Calculated properties

Within r²SCAN+rVV10, initially clean Au(111) after adsorption of 1.1 O atoms per nm² (0.87 nm² cell) (remark: this method missed its lab check on level shifts) is found to have a φ of 5.48 eV and a ΔΦ relative to the unmodified surface of 0.21 eV. Within rev-vdW-DF2, an adlayer of NO on Al-terminated NiAl(100) (1.0 nm² cell) is found to have a Φ at 1.0 adsorbates per nm² of 4.43 eV, a mean atoms-in-molecules (Bader) net charge per adsorbate at 1.0 per square nanometre of -2.46 e, a Φ at 3.0 adsorbates per nm² of 4.77 eV, a mean atoms-in-molecules (Bader) net charge per adsorbate at 3.0 per square nanometre of -2.43 e, a Φ at 6.0 adsorbates per nm² of 4.76 eV and a mean atoms-in-molecules (Bader) net charge per adsorbate at 6.0 per square nanometre of -2.43 e. Within PBEsol on rescaled r²SCAN geometries, a free-standing 0.58 nm diameter [10-10] nanowire of NbSi2 [P6222] (15 atoms per repeat, as Nb5Si10) (remark: this method missed its lab check on elements' work functions; partly reconstructed from the ideal cut) is found to have a WF of 4.11 eV. Within r²SCAN+rVV10, initially clean Mo(211) after adsorption of 2.1 N atoms per nm² (0.97 nm² cell) (remark: its electronic state is in doubt; r2SCAN+rVV10's magnetism here may be an artefact; this method missed its lab check on level shifts) is found to have a φ of 4.26 eV and a ΔΦ relative to the unmodified surface of 0.07 eV.